Computed values

1. Hf₄In₂BN (P3̄m1), (101̄0)-oriented surface, thickness t = 8.6 Å: HSE06 (remark: doubtful: it includes the strain energy of another functional's geometry) specific surface energy 2.3 J/m²
2. ordered Ba₀.₅Ca₀.₅ (P4/nmm), (100)-oriented surface, thickness t = 7.0 Å: r2SCAN specific surface energy 0.4 J/m²
3. NbTi₂SiC₄ (Pm): r2SCAN (remark: doubtful: the cells may differ in a second way, such as a distortion that only some of them made, so their differences needn't come from the stated change) enthalpy of formation -0.2 eV/atom
4. GaSe (gallium selenide), tellurium substituting for selenium (site 1 of 3) in a sheet, 1-in-18 replacement: HSE06 E_vac − E_CBM 3.3 eV
5. ZnVO₃ (P1̄), (001)-oriented surface, thickness t = 5.0 Å: r2SCAN+rVV10 E_vac − E_VBM 5.2 eV
6. chalcopyrite beryllium silicon nitride: PBEsol calculated energy gap 3.4 eV
7. V₃Mo₃Sn₂ (R32), neutral vanadium-site vacancy, vs. pure elements, 32 atoms/cell: PET-OMat-S (machine-learned potential) formation energy 2.1 eV
8. MnPt₂Cu₅ (Pbam): HISS DOS within ~0.4 eV of EF 0.178 states/eV per atom, maximum local spin moment 4.424 μB
9. LiAg₃Cl₄ (I4̄2m), (100)-oriented surface, thickness t = 11.6 Å: r2SCAN E_vac − E_VBM 7.5 eV
10. Ga₂GeS (I4̄2d), (110)-oriented surface, thickness t = 11.9 Å: PBEsol calculated direct gap Eg,dir 0.873 eV
11. ScInSe₂ (R3̄m): SevenNet-0 (machine-learned potential) G_Hill 17.85 GPa, VRH-averaged elastic modulus E 46.36 GPa, single-crystal elastic constant C11 59.76 GPa, single-crystal elastic constant C12 19.02 GPa, single-crystal elastic constant C13 28.41 GPa, single-crystal elastic constant C33 81.13 GPa
12. Mg₃Y₃AuCu₂ (P6̄2m), (101̄0)-oriented surface, thickness t = 19.2 Å: r2SCAN+SOC (remark: doubtful: it includes the strain energy of another functional's geometry) specific surface energy 1.3 J/m²
13. RuAl2 (Fddd), (001) surface, 6.6 Å film: r2SCAN electron work function 4.5 eV
14. NiSe (nickel selenide), slab cut parallel to the (0001) plane, about 8 Å thick, with tellurium in place of the outermost selenium: PBEsol electron work function 4.1 eV
15. La4PtPd3 (Pmm2), In substituting for Pd (site 2 of 3), 16.7% In: LAK DOS within ~0.4 eV of EF 0.720 states/eV per atom
16. NdTeCl (P4/nmm), (001)-oriented surface, thickness t = 8.0 Å: v2-sregTM net magnetic moment μ 1.0 μ_B/atom
17. InAu₇Ge₂ (I4/mmm): r2SCAN single-crystal elastic constant C33 127.2 GPa, single-crystal elastic constant C44 17.86 GPa, Poisson's ratio (Hill) 0.452, longitudinal wave velocity of the polycrystalline aggregate 2.954 km/s, speed of sound (shear waves, polycrystal) 0.876 km/s, elastic Debye temperature θD 111.4 K
18. La3PSe2 (C2/m), (010) surface, 19.1 Å film: HSE12s DOS within ~0.2 eV of EF 0.410 states/eV per atom
19. Rb₄OBr₂ (I4/mmm), (100)-oriented surface, thickness t = 5.4 Å: HSE06 calculated energy gap 1.9 eV
20. PtPdV₆Si₄ (Pm): PBEsol atomic volume 13 Å3/atom
21. ZrMnP (Pnma), (010)-oriented surface, thickness t = 3.6 Å: HSE12 (remark: doubtful: the result may owe much to the strain of another method's geometry) net magnetic moment μ 0.7 μ_B/atom
22. Sc3AsTe3 (P21/m), Sb substituting for As, 1 in 4: r2SCAN ΔE_sub 1.0 eV
23. Nb3Ir4Zn (P4/mmm): SOGGA calculated energy gap 0.0 eV
24. Lu2Ti2O7 (C2/m), Hf substituting for Lu, 1 in 6: EV93 cell spin magnetic moment 0.994 μB, maximum local spin moment 0.365 μB
25. V₇Rh (Im3̄m), neutral vanadium on the rhodium site, 32-atom supercell, Rh-rich conditions: LDA (remark: doubtful: it includes the strain energy of another functional's geometry) formation energy 1.4 eV
26. SrPd₂Sb (Pnma), (100)-oriented surface, thickness t = 11.6 Å: r2SCAN+SOC (remark: doubtful: it includes the strain energy of another functional's geometry) specific surface energy 1.0 J/m²
27. TiSi2-type titanium digermanide: optB88-vdW enthalpy of formation -0.3 eV/atom
28. A15 V₃Sn (Pm3̄n), molybdenum substituting for tin, 1-in-8 replacement: PBEsol+DMFT long-time d-shell moment in the paramagnet (maximum over sites) 0.388 μB, instantaneous d-shell moment (maximum over sites) 1.964 μB
29. Cd₂ZnSeTe₂ (Cmc2₁), (100)-oriented surface, thickness t = 13.2 Å: sX-LDA E_vac − E_VBM 6.0 eV
30. Pt3Al (Pm-3m): r2SCAN DOS within ~0.4 eV of EF 0.569 states/eV per atom
31. Hf2ZnSi (P21/m): r2SCAN enthalpy of formation -0.6 eV/atom
32. HfSnTe4 (P3m1), Pb substituting for Sn, 1 in 4: r2SCAN+D3(BJ) unit-cell parameter a 4.048 Å, cell parameter along the c axis 13.73 Å, average distance from the impurity site to the 6 nearest atoms 3.035 Å, lattice volume change on a per-atom basis 0.894 %